Sb2Te3, recoiling Te atom, tetradymite structure, bonded to 3 Sb, 140-atom cell at 0 K, at r2SCAN+rVV10's lattice, kicked about 3° off the line of one of its bonds, away from that neighbour, 86° from pointing at a bonded neighbour, 122° from the c axis, on a line that passes 1.2 Å from the Te atom 3.7 Å ahead / r2SCAN molecular dynamics (remark: not checked against measurements; from the kinematics of one head-on collision with a free atom) / threshold Xe ion energy for any lasting displacement damage: 11.4 eV / E_min of electrons to transfer Ed (any surviving defect): 458 keV